First-principles data

Crystal & Symmetry & Functional & Remark & net magnetization [μB/atom] \\
\hline
Ba2BiSbI2 & P-4m2 & PBE+D3 & - & 0.00 \\
TaVH$_3$ & No. 129 & r2SCAN & - & 0.00 \\
WO$_3$ (tungstia) & No. 157 & r2SCAN+U & - & 0.00 \\
Rb$_7$CaLu$_6$F$_{27}$ & No. 146 & r2SCAN & - & 0.00 \\
Ag$_2$PbZnS$_4$ & No. 82 & r2SCAN+rVV10 & - & 0.00 \\
RbBSe$_2$ & No. 15 & r2SCAN+rVV10 & - & 0.00 \\
K$_2$BeSnSb$_2$ & No. 6 & r2SCAN & - & 0.00 \\
NdAgPo$_2$ & No. 19 & r2SCAN & 4f moments left out & 0.00 \\
KCl2F & R3m & HSE06 & - & 0.00 \\
Sn2P2Se6 & R-3 & HSE06+D3 & - & 0.00 \\
Mg2Zr3S6 & C2/m & r2SCAN & - & 0.09 \\
MoNiSi & No. 63 & r2SCAN & - & 0.00 \\
TbMnN2 & P4/mmm & r2SCAN & 4f moments left out & 0.00 \\
FrLaO$_2$ & No. 166 & r2SCAN & - & 0.00 \\
K$_2$As$_2$P & No. 12 & PBE & - & 0.00 \\
ThIrSn & P-62m & r2SCAN & - & 0.00 \\
β-gold monoselenide & No. 12 & rev-vdW-DF2 & - & 0.00 \\
Ag$_2$HgI$_4$ (silver mercuric iodide) & No. 31 & r2SCAN & - & 0.00 \\
SrLu2O(BO3)2 & Pnma & r2SCAN & - & 0.00 \\
LiNi$_2$Sn$_3$ & No. 187 & PBEsol & - & 0.00 \\
NbMoOsPt & No. 25 & LDA & - & 0.00 \\
ScHf$_2$C$_3$ & No. 139 & r2SCAN & - & 0.00 \\
BaTi$_2$O$_5$ (BT2) & No. 12 & r2SCAN & - & 0.00 \\
Pr$_2$PtSi$_3$ & No. 191 & r2SCAN+rVV10 & 4f moments left out & 0.00 \\